DFT results

With r2SCAN, we obtain for Ru2TbSi2 (space group I4/mmm, no. 139) an electrical resistivity along the a axis at 300 K of 19 micro-ohm cm and a resistivity parallel to c at 300 K of 11 micro-ohm cm. With PBEsol + SOC, we obtain for beta-SnLi an electrical resistivity along the a axis at 300 K of 23 micro-ohm cm and a resistivity parallel to c at 300 K of 22 micro-ohm cm. In the lab, SnLi (P2/m) shows a resistivity of 30.1 μΩ cm (323 K, electrical conductivity). With r2SCAN, we obtain for SnLa3Te2 (space group Immm, no. 71) an electrical resistivity along the a axis at 300 K of 30 micro-ohm cm, a b-axis resistivity at 300 K of 26 micro-ohm cm and a resistivity parallel to c at 300 K of 28 micro-ohm cm. With r2SCAN, we obtain for Pt2PdSr2 (space group Immm, no. 71) an electrical resistivity along the a axis at 300 K of 18 micro-ohm cm, a b-axis resistivity at 300 K of 20 micro-ohm cm and a resistivity parallel to c at 300 K of 36 micro-ohm cm. Calculations on Al8Fe4Hf (space group I4/mmm, no. 139) with PBEsol yield an electrical resistivity along the a axis at 300 K of 17 micro-ohm cm and a resistivity parallel to c at 300 K of 29 micro-ohm cm. Calculations on D022 Ga3Hf with PBEsol + SOC yield an electrical resistivity along the a axis at 300 K of 11 micro-ohm cm and a resistivity parallel to c at 300 K of 12 micro-ohm cm. Calculations on AgPd3La4 (space group Pmm2, no. 25) with r2SCAN yield an electrical resistivity along the a axis at 300 K of 39 micro-ohm cm, a b-axis resistivity at 300 K of 26 micro-ohm cm and a resistivity parallel to c at 300 K of 52 micro-ohm cm. With PBEsol + SOC, we obtain for Sc3Zr3IrTe2 (space group P-62m) an electrical resistivity along the a axis at 300 K of 170 micro-ohm cm and a resistivity parallel to c at 300 K of 47 micro-ohm cm. Calculations on TlPd5As (space group P4/mmm, no. 123) with r2SCAN yield an electrical resistivity along the a axis at 300 K of 17 micro-ohm cm and a resistivity parallel to c at 300 K of 12 micro-ohm cm. With r2SCAN, we obtain for CuZr6Te2 (space group P-62m, no. 189) an electrical resistivity along the a axis at 300 K of 260 micro-ohm cm and a resistivity parallel to c at 300 K of 23 micro-ohm cm. Calculations on CdHo2Ge2 (space group P4/mbm, no. 127) with r2SCAN yield an electrical resistivity along the a axis at 300 K of 43 micro-ohm cm and a resistivity parallel to c at 300 K of 33 micro-ohm cm. With r2SCAN, we obtain for In2NiY (space group Cmcm, no. 63) an electrical resistivity along the a axis at 300 K of 16 micro-ohm cm, a b-axis resistivity at 300 K of 28 micro-ohm cm and a resistivity parallel to c at 300 K of 28 micro-ohm cm.